First-principles data

WC gives Si4GeC3 (P-43m) (+3% biaxial strain in the (001) plane) (remark: doubtful) a density of states within about 0.2 eV of the Fermi energy of 0.115 states/eV per atom.

PBE predicts that monoclinic CoNi₃Si₄ (Pm, #6) (shear strain of +1.5% between the [100] and [010] directions) has a density of states within about 0.2 eV of the Fermi energy of 0.277 states/eV per atom, a total energy per atom referenced to zero strain of 1.131 meV per atom and a tangential stress of 1.992 GPa.

PBE gives hexagonal Be₅Sc (P6/mmm, #191) a density of states within about 0.2 eV of the Fermi energy of 0.283 states/eV per atom.

PBE predicts that hexagonal TiTaC₂ (P6₃mc, #186) has a density of states within about 0.2 eV of the Fermi energy of 0.485 states/eV per atom.

LAK gives Heusler FeCo₂Si ((001) biaxial strain, ε = +1%) (remark: doubtful) a density of states within about 0.2 eV of the Fermi energy of 0.144 states/eV per atom and a spin polarisation in the vicinity of the Fermi level of 91.96 %.

PBE gives monoclinic IrPt₂NiSi₄ (Pm, #6) a density of states within about 0.2 eV of the Fermi energy of 0.248 states/eV per atom.

r²SCAN predicts that hexagonal MoReSe₄ (P6̄m2, #187) has a density of states within about 0.2 eV of the Fermi energy of 0.534 states/eV per atom.

PBE+D3(BJ) predicts that rhombohedral NaAg₄Bi₂ (R3̄m, #166) (using the NaAg₄Sb₂ cell parameters) has a density of states within about 0.2 eV of the Fermi energy of 0.284 states/eV per atom.

PBEsol predicts that orthorhombic PdPtNi₆ (Pmm2, #25) has a density of states within about 0.2 eV of the Fermi energy of 1.818 states/eV per atom, a spin polarisation in the vicinity of the Fermi level of -78.73 % and a largest local magnetic moment (spin contribution) of 0.743 μB.

PBEsol predicts that orthorhombic HfZr₃N₄ (Cmmm, #65) ((010) biaxial strain, ε = -0.8%) has a density of states within about 0.2 eV of the Fermi energy of 0.315 states/eV per atom, a total energy per atom referenced to zero strain of 3.188 meV per atom and a mean in-plane stress σ_∥ (positive = tensile) of -5.695 GPa.

PW91 predicts that hexagonal AgCo (P6̄m2, #187) has a density of states within about 0.2 eV of the Fermi energy of 1.036 states/eV per atom, a Fermi velocity averaged over the Fermi surface of 3.289 10⁵ m/s, a spin polarisation in the vicinity of the Fermi level of -70.33 % and a largest local magnetic moment (spin contribution) of 1.721 μB.

WC gives monoclinic MnMoGa₂ (P2₁/m, #11) a density of states within about 0.2 eV of the Fermi energy of 0.596 states/eV per atom, a spin polarisation in the vicinity of the Fermi level of -8.01 % and a largest local magnetic moment (spin contribution) of 2.535 μB.

rVV10 gives hexagonal Mg₆LuSc (P6̄m2, #187) (shear strain of +1.8% between the [112̄0] and [0001] directions) a density of states within about 0.2 eV of the Fermi energy of 0.872 states/eV per atom, a total energy per atom referenced to zero strain of 0.425 meV per atom and a tangential stress of 0.337 GPa.

PBE predicts that NbV2Si6 (C222) (at 4 GPa) has a density of states within about 0.2 eV of the Fermi energy of 0.476 states/eV per atom.

PBE gives WCrO6 (P4/mmm) a density of states within about 0.2 eV of the Fermi energy of 0.449 states/eV per atom.

PBEsol predicts that NbRuO4 (Cmmm) (-0.5% biaxial strain in the (010) plane) has a density of states within about 0.2 eV of the Fermi energy of 0.686 states/eV per atom, a total energy per atom referenced to zero strain of 1.278 meV per atom and a mean in-plane stress σ_∥ (positive = tensile) of -3.362 GPa.

r²SCAN predicts that cubic TaNbW₂ (F4̄3m, #216) (at a pressure of 6 GPa) has a density of states within about 0.2 eV of the Fermi energy of 0.663 states/eV per atom and a Fermi velocity averaged over the Fermi surface of 7.118 10⁵ m/s.

PBE predicts that fluorite-type CoSi₂ has a density of states within about 0.2 eV of the Fermi energy of 0.354 states/eV per atom and a Fermi velocity averaged over the Fermi surface of 7.289 10⁵ m/s.

PW91 gives hexagonal CoSe (P6₃/mmc, #194) a density of states within about 0.2 eV of the Fermi energy of 0.908 states/eV per atom and a Fermi velocity averaged over the Fermi surface of 3.224 10⁵ m/s.

PBE predicts that monoclinic HfNbSe₄ (P2/m, #10) has a density of states within about 0.2 eV of the Fermi energy of 0.431 states/eV per atom.

PBE+D3(BJ) gives PtHgSb3 (I4mm) a density of states within about 0.2 eV of the Fermi energy of 0.535 states/eV per atom.

r²SCAN+rVV10 predicts that hexagonal BaCuBi (P6₃/mmc, #194) (at a pressure of 1 GPa) has a density of states within about 0.2 eV of the Fermi energy of 0.087 states/eV per atom.

PBE gives trigonal Ti₄MoCAs₄ (P3m1, #156) a density of states within about 0.2 eV of the Fermi energy of 0.849 states/eV per atom, a spin polarisation in the vicinity of the Fermi level of -12.62 % and a largest local magnetic moment (spin contribution) of 0.496 μB.

GFN1-xTB (tight binding) gives orthorhombic GeSiC (Imm2, #44) a density of states within about 0.2 eV of the Fermi energy of 0.054 states/eV per atom.

rVV10 predicts that tetragonal Pb₂NbZrO₆ (P4/mmm, #123) has a density of states within about 0.2 eV of the Fermi energy of 0.464 states/eV per atom.

r²SCAN gives a nanosheet of NbMoS₄ a density of states within about 0.2 eV of the Fermi energy of 0.433 states/eV per atom.

PBEsol predicts that tetragonal MnPtFe₆ (P4/mmm, #123) (remark: doubtful) has a density of states within about 0.2 eV of the Fermi energy of 1.169 states/eV per atom, a spin polarisation in the vicinity of the Fermi level of -8.17 % and a largest local magnetic moment (spin contribution) of 2.176 μB.

vdW-DF gives tetragonal Ru₂Ni (P4/nmm, #129) ((100) biaxial strain, ε = +2%) a density of states within about 0.2 eV of the Fermi energy of 1.342 states/eV per atom.

PBEsol gives orthorhombic PtPdSi₂ (Pmn2₁, #31) a density of states within about 0.2 eV of the Fermi energy of 0.232 states/eV per atom.

PBEsol predicts that a nanosheet of RuFeCSe has a density of states within about 0.2 eV of the Fermi energy of 0.839 states/eV per atom, a spin polarisation in the vicinity of the Fermi level of -29.47 % and a largest local magnetic moment (spin contribution) of 1.091 μB.

r²SCAN predicts that rhombohedral Li₂RhPtGa₄ (R3̄m, #166) has a density of states within about 0.2 eV of the Fermi energy of 0.318 states/eV per atom.

LAK predicts that cubic PdIn (Pm3̄m, #221) has a density of states within about 0.2 eV of the Fermi energy of 0.327 states/eV per atom.